Simulation summary

Mg3PoSe2 (Cc, No. 9) by r²SCAN+rVV10 -> shortest Mg–Se bond length 2.57 Å, shortest Mg–Po bond length 2.82 Å
CuCr4SnSe8 (F-43m, No. 216) by r2SCAN -> shortest Cu–Se bond length 2.47 Å, shortest Cr–Se bond length 2.53 Å, shortest Sn–Se bond length 2.62 Å